DFT results

Compound  Space group  System  Method  Remark  Result
amorphous InGaZnO_x (In/Ga/Zn molar ratio 2/3/1)  -  O atom (bonded to 2 Ga and 1 Zn; 2.73 Å from the defect) at an O vacancy (charge 0; the missing O was bonded to 1 In and 2 Ga; nearest metals Ga at 1.7 Å, Ga at 1.8 Å, In at 2.6 Å, In at 3.2 Å and Zn at 3.5 Å)  r²SCAN  not checked against measurements; a learned potential made the glass; with the core hole its sign may differ  initial-state O 1s binding-energy shift (relative to its element's mean in the defect-free film) 0.54 eV; initial-state O 1s binding-energy shift (relative to the same atom without the defect) -0.18 eV
α-alumina  R3̄c, No. 167  vacancy–Ga complex (V_O–Ga_Al), charge +1, spin 1/2, about C1 symmetry, nucleus: O with 3 Al at 1.84 to 1.97 Å and 1 Ga at 1.90 Å, 1.9 Å from the atom with the most spin  DD-PBE0 on HSE06 geometries  this charge is never the stable one  isotropic ¹⁷O hyperfine coupling a -19.8 MHz; axial ¹⁷O hyperfine coupling b (A∥ = a + 2b) -5.34 MHz; quadrupole coupling eQVzz/h of ¹⁷O 2.94 MHz; net spin on the atom (in its Voronoi cell) 0.031 electrons
monoclinic hafnium oxide  -  Li–Lu complex (Liᵢ–Lu_Hf), charge +1, spin 1/2, about C1 symmetry, nucleus: O with 2 Hf at 2.14 to 2.16 Å and 1 Lu at 2.31 Å, with the most spin  r2SCAN on HSE06 geometries  -  quadrupole coupling eQVzz/h of ¹⁷O -10.9 MHz; net spin on the atom (in its Voronoi cell) 0.614 electrons
HfO₂ (polar orthorhombic, No. 29) doped with Si and Sn on 6.25% and 6.25% of the cation sites respectively  -  zero stress, one Hf₂₈Si₂Sn₂O₆₄ SQS supercell, coherent switching, oxygen moving across the cation planes, Pbcm pathway  GGA-PBEsol  the same calculation in r2SCAN+rVV10 missed its lab check; the polar phase is strongly distorted; real films switch at far lower fields  intrinsic coercive field from the path's steepest slope (forward) 19.8 MV/cm; intrinsic coercive field from the path's steepest slope (backward) 21.0 MV/cm
ZrC (zirconium carbide)  Fm3̄m, No. 225  interstitial Ni atom  r²SCAN  not checked against measurements  solution energy (against bulk Ni) 4.32 eV
amorphous InGaZnO4  -  O atom (neighbours Ga at 1.83 Å (which has 3 O), Zn at 1.91 Å (4 O), Zn at 1.97 Å (4 O); 3.16 Å from the defect) at an O vacancy holding one H (charge 0; as H on metal; the missing O was bonded to 1 Ga and 2 Zn; nearest metals Ga at 1.9 Å, Zn at 1.9 Å, Zn at 2.2 Å, Zn at 3.4 Å and Ga at 3.8 Å)  r²SCAN  a learned potential made the glass; it may ionize in a larger cell; this form is never the stable one in HSE06  net s spin on the atom (in its PAW sphere) 0.009 electrons; net p spin on the atom (in its PAW sphere) 0.044 electrons
Co  Fm-3m  in tension along [111], other stresses relaxed  GGA-PBEsol  -  volume change (at 1% tensile strain) 0.6 %; volume change (at 2.5% tensile strain) 1.5 %; volume change (at 5% tensile strain) 3.1 %; volume change (at 7.5% tensile strain) 4.8 %; volume change (at 10% tensile strain) 6.5 %
amorphous In-Ga-Zn oxide (In:Ga:Zn = 3:1:1)  -  O atom (bonded to 3 In; 3.17 Å from the defect) at an O vacancy (charge 0; the missing O was bonded to 2 In and 2 Zn; nearest metals Zn at 1.4 Å, Zn at 1.5 Å, In at 2.4 Å, In at 2.6 Å and Zn at 3.6 Å)  HSE06 on r2SCAN geometries  such values missed their lab check; a learned potential made the glass  quadrupole coupling C_Q of ¹⁷O 5.40 MHz